At the DFT (PBEsol) level, m-hafnium oxide (+3% biaxial strain in the (001) plane) shows a first-shell Hf bond distance (max.) of 2.285 Å and an out-of-plane strain ε⊥ for the (001) orientation of -2.456 %.